DFT results

Within LDA (VWN), orthorhombic Ag3Sb [Pmmn, orthorhombic] ((010) in-plane biaxial strain of +2.25%, no out-of-plane cell relaxation) is found to have a DOS near E_F (about ±0.2 eV) of 0.252 states/eV per atom.
monoclinic Ga3AlN3As [Pm, monoclinic] (under biaxial strain of +1.2% in the (001) plane) was studied in DFT (r2SCAN), where its DOS near E_F (about ±0.2 eV) equals 0.033 states/eV per atom, its energy difference ΔE with respect to the unstrained lattice equals 3.434 meV/atom and its mean in-plane stress σ_∥ (positive = tensile) equals 3.359 GPa.
Within rev-vdW-DF2, MnP-type NiSi [Pnma] (+2.25% uniaxial strain along [010], other dimensions held) is found to have a DOS near E_F (about ±0.2 eV) of 0.274 states/eV per atom, an energy difference ΔE with respect to the unstrained lattice of 4.339 meV/atom and a longitudinal stress in uniaxial tension (+) or compression (−) of 5.317 GPa.
Within DFT (r2SCAN), tetragonal ordered AgIn0.5Ga0.5 [P4/mmm, tetragonal] is found to have a DOS near E_F (about ±0.2 eV) of 0.316 states/eV per atom.
orthorhombic NbAu3 [Pmmn, orthorhombic] was studied in hybrid DFT (HSE06), where its DOS near E_F (about ±0.2 eV) equals 0.254 states/eV per atom.
Within hybrid DFT (HSE06), cubic MgAg4Sn [F-43m, cubic] (fixed MgCu4Sn cell) is found to have a DOS near E_F (about ±0.2 eV) of 0.107 states/eV per atom.
CaLaPdGa [F-43m] was studied in mBEEF, where its DOS near E_F (about ±0.2 eV) equals 0.720 states/eV per atom and its average Fermi velocity equals 4.417 10⁵ m/s.
CaGa2Si2 [P-3m1] was studied in r2SCAN+rVV10, where its DOS near E_F (about ±0.2 eV) equals 0.152 states/eV per atom.